Compound & System & Theory & Remark & Free-surface segregation energy from a substitutional site in bulk Ir (negative if bound) (solute on the Ir fracture surface) [eV] \\
\hline
Zn at the coincidence interface of Ir(111) with N-terminated TiN(111) & one solute atom per 1.02 nm², matched at 16:13 surface cells, rotated by 13.9°, TiN strained by 0.8% and 0.8% & DFT (r2SCAN) & not checked against measurements; an idealized interface, with no sites tried inside the TiN & -2.25 \\